## Ba₄AgBi (C2/c)
DFT-r2SCAN results
net magnetic moment: 0.17 μB/atom